Simulation summary

1. WS2, 2D slab: HSE calculated energy band gap 2.4 eV
2. ScGe2SbTe5 (space group P3m1), at 4 GPa: r²SCAN (remark: doubtful: the gap is so narrow that the bands may be crossed or inverted) calculated energy band gap 0.1 eV